First-principles data

| crystal | case | functional | remark | maximum O displacement from the ideal position [angstrom] |
|---|---|---|---|---|
| perovskite SrTiO3 with 2 substitutional La_Sr and 1 V_Sr in 8 formula units | lowest-energy configuration in the search, zero-stress geometry, symmetry P-4m2 | r²SCAN+rVV10 | not checked against measurements | 0.24 |